Zr(0001)/LaInO₃(010) interface | r2SCAN+rVV10 (remark: the interface didn't stay intact) | spacing 0.66 Å